DFT results

Compound & Symmetry & Functional & Density of states within about 0.2 eV of the Fermi level [states/eV per atom] \\
\hline
trigonal PdNi$_{3}$Si$_{2}$ & No. 164 & WC & 0.560 \\